Simulation summary

formula & space group & case & theory & remark & result \\
\hline
C-type yttrium sesquioxide & - & substitutional C on the O site, with the pure elements as reservoirs & r2SCAN with HSE06 band edges & not checked against measurements & E$_{form}$ (E$_{F}$ at midgap) 8.92 eV; q minimizing the formation energy E$_{f}$(q) at E$_{F}$ = E$_{g}$/2 above the VBM 2 e \\
PdLi$_{2}$Sb & F-43m & r2SCAN structure & r2SCAN+SOC & - & ρ₀λ figure of merit in the constant-mean-free-path approximation 12.0 ×10⁻¹⁶ Ω m² \\
reaction cyclo[CH(CH(CH3)2)CH2CH2CH(CH3)CH2CH2]* → cyclo[C(CH(CH3)2)CH2CH2CH(CH3)CH2CH2]* + H* on Ru(0001) & - & - & RPBE//rev-vdW-DF2 & the reactant is unbound in this method, so this means little & activation energy from the adsorbed reactant 1.45 eV \\
bare monoclinic HfO2(001) & - & Cl atom (bonded to Hf of the surface) of reacted MoO2Cl2 (split into ClMoO2 (on Hf and O) and Cl (on Hf)), coverage 0.95 per nm² & PBEsol ΔSCF on r2SCAN+rVV10 geometries & not checked against measurements; the surface is metastable, as it has a lower form; other products may be lower & E$_{B}$(Cl 2p3/2) − E$_{B}$(Cl 2p3/2, Cl bonded to Mo in MoO$_{2}$Cl$_{2}$ gas) -2.95 eV \\
dissociation of Si(CH$_{3}$)$_{2}$(OC(CH$_{3}$)(CHC(CH$_{3}$)(O)))* into acac* and Si(CH$_{3}$)$_{2}$* on the Co(0001) surface & - & acac: acetylacetonate & RPBE//rev-vdW-DF2 & not checked against measurements & Δ$_{r}$E for separately adsorbed species -0.02 eV \\
Cu(111) bearing a layer of Cu adatoms & - & 0.9 nm² cell & optB88-vdW//rev-vdW-DF2 & not checked against measurements & ΔE$_{f}$ per adsorbate at 1.1 nm^-2 vs. Cu(s), mean 0.76 eV; ΔE$_{f}$ per adsorbate at 17.7 nm^-2 vs. Cu(s), mean -0.01 eV; ΔE$_{f}$ per adsorbate at 21.1 nm^-2 vs. Cu(s), mean 0.18 eV \\
O-MoOF$_{3}$*-bearing amorphous SiO$_{2}$ surface with 4.1 OH per nm², made by O-H* + MoOF$_{4}$ → O-MoOF$_{3}$* + HF & - & H2 adsorbed, 1.45 nm² cell & transition-state theory on HSE06-D3(BJ)//r2SCAN+rVV10 & not checked against measurements; one patch of a glass that a learned potential made; the slab has a lower form & Arrhenius activation energy of molecular desorption at 250 °C 0.03 eV; log10 k$_{des}$ (k$_{des}$ in s⁻¹) for desorption of the intact molecule at 150 °C 11.9; log10 k$_{des}$ (k$_{des}$ in s⁻¹) for desorption of the intact molecule at 250 °C 11.9; log10 k$_{des}$ (k$_{des}$ in s⁻¹) for desorption of the intact molecule at 350 °C 12.0; log10 k$_{des}$ (k$_{des}$ in s⁻¹) for desorption of the intact molecule at 450 °C 12.0 \\
reaction of MoOF4 with HCOOH to form MoO(HCOO)F3 and HF in the gas phase & - & - & ωB97M-V on a saddle from the learned potential OrbMol-v2 & not checked against measurements; DFT didn't confirm this saddle & relative electronic energy ΔE of the singlet TS (separated reactants as zero) -41.9 kJ mol⁻¹ \\